Computed values

We ran DFT (PBEsol) on a (110) film of Co2Pd (about 7 Å thick ({100} on the underlying cubic axes), with Cu for the outermost Pd) and found that its computed band gap is 0.00 eV. We ran DFT (PBEsol) on the (010) face of orthorhombic ScVGe2Si2 (Amm2) (5.4 Å film) and found that its computed band gap is 0.00 eV.